TiNbO₄ [Cmmm, no. 65], (010) surface plane, 13.6 Å film by DFT (PBEsol) → density of states within about 0.2 eV of the Fermi energy 0.596 states/eV per atom
CeS [Fm-3m], (110) surface, 9.9 Å film by DFT (PBEsol) → density of states within about 0.2 eV of the Fermi energy 3.110 states/eV per atom